DFT results

crystal	symmetry	method	heat of formation [eV/atom]	expt.
Al4La	#139	DFT (r2SCAN)	-0.38	Al4La (β'): formation enthalpy = -176 kJ/mol
SnSrN	#129	DFT (PBEsol)	-0.55	-
Pb2CaF6	#71	DFT (PBEsol)	-2.86	-
dithallium selenide (Tl2Se)	#97	r²SCAN+rVV10	-0.41	Tl2Se (phase not stated): formation enthalpy = -94.1 kJ/mol (298.15 K)
NiW3B3	#63	DFT (r2SCAN)	-0.44	-
ZrBa2Te2S2	#139	r²SCAN+rVV10	-2.05	-
Ni3Na2S4	#1	DFT (r2SCAN)	-0.67	-
wurtzite lithium fluoride	#186	r²SCAN+rVV10	-3.16	LiF (rock-salt, Fm-3m): formation enthalpy = -617 kJ/mol (sum of Born-Haber cycle steps)